Simulation summary

Y2ZrZn3 [P-3m1] | PET-OMAD-S (machine-learned potential) | C44 25.36 GPa | Poisson's ratio (Voigt–Reuss–Hill average) 0.318 | v_L (polycrystal) 4.226 km/s | shear sound speed (polycrystalline) 2.184 km/s | θ_D from the mean sound velocity 267.0 K
SrCoGe2 [R-3m], (11-20) surface, film thickness 4.0 Å | PBEsol | WF 3.57 eV
SrPdAu4 [P-6m2], Sr-site Na (NaSr), 1 out of 6 | r2SCAN (remark: doubtful) | N(E) within ~0.4 eV of E_F 0.223 states/eV per atom
BaVNiP2 [I-4m2] | r2SCAN | formation energy per atom -1.04 eV/atom